Calculated properties

With a mean-field microkinetic model on r2SCAN+rVV10//rev-vdW-DF2 (worse than guessing on published processes), we obtain for thermal ALD of Mo on Mo(110) from Mo(PhEt)2, then N2O (doses: 10 Pa for 2 s then 100 Pa for 10 s, with 5 s purges, PhEt: ethylbenzene) (remark: this model missed its lab check; the model has no sink for the precursor's carbon, so any that stays limits growth; saturation is unsure, as dense layers rebuild the surface; self-limited growth, with solid MoO2 favoured) a net Mo growth per cycle (400 °C) of 1.0 atoms/nm².